Computed values

| formula | symmetry | case | theory | result |
|---|---|---|---|---|
| Ga₂SbS₄ | I4/m | +2.4% biaxial strain in the (001) plane, other dimensions held | r2SCAN meta-GGA | lowest q = 0 optical phonon frequency ν_opt (minus sign if imaginary) -46.49 cm^-1 |
| Rb₂AcYS₄ | P2/m | - | GGA-PBEsol | lowest q = 0 optical phonon frequency ν_opt (minus sign if imaginary) 57.57 cm^-1; relative permittivity εr (electronic contribution, averaged over directions) 4.779; directionally averaged long-wavelength refractive index 2.186 |
| C₂F₆O₃ | P1̄ | at 1.5 GPa | PET-OMat-S+D3(BJ) (machine-learned potential) | lowest q = 0 optical phonon frequency ν_opt (minus sign if imaginary) 41.22 cm^-1 |
| LaNiO₂ | P4/mmm | -3% biaxial strain in the (100) plane, other dimensions held | SevenNet-0 (machine-learned potential) | lowest q = 0 optical phonon frequency ν_opt (minus sign if imaginary) -69.92 cm^-1 |